Calculated properties

BaReO3 [Pm-3m], (111) in-plane biaxial strain of +1% by MACE-MPA-0 (machine-learned potential) → energy relative to the unstrained cell 1.845 meV/atom, mean in-plane stress, positive in tension 2.194 GPa
Ba2Hf2O5S [I4/mmm], -2.25% uniaxial deformation along [110], cell otherwise fixed by SevenNet-0 (machine-learned potential) → energy relative to the unstrained cell 7.418 meV/atom, uniaxial stress, positive in tension -6.669 GPa
Mn6AgZnN2 [P4/mmm], uniaxially strained by +1% along [110] by SevenNet-0 (machine-learned potential) → energy relative to the unstrained cell 0.326 meV/atom, uniaxial stress, positive in tension 0.877 GPa
CoWP [Pnma], +3% uniaxial strain along [010] by PET-OMat-S (machine-learned potential) → energy relative to the unstrained cell 7.041 meV/atom, uniaxial stress, positive in tension 6.506 GPa
SnSi2Ge3 [P3m1], +1% uniaxial strain along [0001] by r²SCAN → energy relative to the unstrained cell 1.106 meV/atom, uniaxial stress, positive in tension 1.496 GPa
BaPbSn2O6 [Amm2], (001) in-plane biaxial strain of +1% by GGA-PBEsol → energy relative to the unstrained cell 2.455 meV/atom, mean in-plane stress, positive in tension 2.826 GPa
Fe2Co3Pt [Cmmm], +1.6% biaxial strain in the (100) plane by PET-OMat-S (machine-learned potential) → energy relative to the unstrained cell 6.666 meV/atom, mean in-plane stress, positive in tension 5.282 GPa
Ti5C2N3 [I4/mmm], (110) in-plane biaxial strain of -1% by GFN1-xTB (tight binding) → energy relative to the unstrained cell 2.475 meV/atom, mean in-plane stress, positive in tension -4.724 GPa